- an As vacancy near the interface of pseudomorphic In0.5Ga0.5P on GaAs(001), 4.9 Å into the GaAs from interface 1, at a site bonded to 4 Ga: HSE06 (remark: one site in one model; one charge is only metastable; this method missed its lab check) (+3/+1) charge transition level above the VBM of GaAs -0.09 eV, energy from the +3/+1 defect transition level up to the GaAs CBM 1.34 eV, (+3/+1) charge transition level above the VBM of In0.5Ga0.5P 0.27 eV, energy from the +3/+1 defect transition level up to the In0.5Ga0.5P CBM 1.49 eV, (+2/+1) charge transition level above the VBM of GaAs -0.25 eV, energy from the +2/+1 defect transition level up to the GaAs CBM 1.50 eV
- an As dangling bond (backed by two Ga and one Al) with added H near the interface of Al2O3 on As-terminated GaAs(001), 1.0 Å into the GaAs from interface 2, the lower As-terminated (001) face of GaAs against Al2O3: HISS (remark: one site in one model; a metastable level in HSE06; a lower structure may be missing; a nearby site is lower; a lower state of another sort isn't counted; the same calculation in HSE06 missed its lab check) (+2/+1) charge transition level above the VBM of GaAs 0.88 eV
- As-vacancy defect close to the HfO2-on-GaAs(001) interface (GaAs termination: Ga), interface 1, upper (001) surface of GaAs, cation-terminated, adjoining HfO2: site 4.7 Å within GaAs, bonded to 4 Ga: HSE06 (remark: one site in one model; not converged with the cell's size; this method missed its lab check) (+1/-1) charge transition level above the VBM of GaAs 0.69 eV, energy from the +1/-1 defect transition level up to the GaAs CBM 0.56 eV, (+1/-1) charge transition level above the VBM of amorphous HfO2 2.85 eV, separation between the amorphous HfO2 conduction-band edge and the +1/-1 trap level, EC − Et 2.70 eV